{"formula": "rhombohedral Al2PtSr", "sg": "R3m", "xc": "GGA-PBEsol", "calculated band-gap energy [eV]": 0.00}
{"formula": "Zr3Ti6CN2", "sg": "C2/m", "case": "+1.6% biaxial strain in the (001) plane", "xc": "TM", "calculated band-gap energy [eV]": 0.00}
{"formula": "orthorhombic Ru2V", "sg": "Immm", "case": "lattice fixed to that of VNi2", "xc": "HSE", "calculated band-gap energy [eV]": 0.00}
{"formula": "trigonal ordered Ga0.5Al0.5As0.25P0.75", "sg": "P3m1", "xc": "HSE", "calculated band-gap energy [eV]": 1.93}
{"formula": "rhombohedral Br6Li2PRb", "sg": "R-3", "xc": "SCAN", "calculated band-gap energy [eV]": 3.11}
{"formula": "Y3Fe2Hg", "sg": "P4/mmm", "xc": "PBEsol+DMFT", "remark": "not the ground state", "calculated band-gap energy [eV]": 0.00}
{"formula": "cubic antiperovskite AsMg3N", "case": "at a pressure of 5 GPa", "xc": "HSE", "calculated band-gap energy [eV]": 2.31}
{"formula": "rhombohedral AlNaS2", "sg": "R3m", "xc": "DD-PBE0", "calculated band-gap energy [eV]": 3.72}
{"formula": "RbCd4P2Bi", "sg": "R-3m", "xc": "AM05", "calculated band-gap energy [eV]": 0.00}
{"formula": "TaPt", "sg": "R-3m", "xc": "HSE", "calculated band-gap energy [eV]": 0.00, "measured": "TaPt (phase not stated): band gap = 0 eV (a metal, no gap)"}
{"formula": "C2SnTi3 MAX phase", "sg": "P63/mmc", "xc": "HSE", "calculated band-gap energy [eV]": 0.00}
{"formula": "orthorhombic C3GeSnTa3", "sg": "Amm2", "xc": "SCAN", "calculated band-gap energy [eV]": 0.00}